Formula; Symmetry; Functional; Unscreened Drude ħω_p [eV]; Energy of the lowest plasmon mode [eV]; Solar absorptance at zero transmittance [%]; Luminous transmittance of a 10 nm thick film [%]; Mean imaginary part of the interband dielectric function from 800 to 2500 nm
HfIrPdAl; F-43m, no. 216; r2SCAN meta-GGA; 4.99; 16.20; 45; 43; 33